Computed values

r2SCAN on HSE06 geometries run on monoclinic HfO2 [P21/c], Sr on Hf's site next to W on Hf's site, charge +1, spin 1/2, about C1 symmetry, nucleus: O with 1 O at 2.07 Å and 4 Hf at 2.21 to 2.49 Å, 2.07 Å from the atom with the most spin (remark: this charge is never the stable one; in a test radical the isotropic part was over 25% off the all-electron value) finished: a_iso(¹⁷O) = -100 MHz, ¹⁷O anisotropic HFCC A_aniso (A∥ = A_iso + 2A_aniso) = -70.7 MHz
r2SCAN on HSE06 geometries run on alpha-Al2O3 [R-3c], C on O's site next to Hf on Al's site, charge 0, spin 1/2, about C1 symmetry, nucleus: O with 4 Al at 1.86 to 1.97 Å, 2.63 Å from the atom with the most spin (remark: in a test radical the isotropic part was over 25% off the all-electron value) finished: a_iso(¹⁷O) = -26.1 MHz, ¹⁷O anisotropic HFCC A_aniso (A∥ = A_iso + 2A_aniso) = -5.83 MHz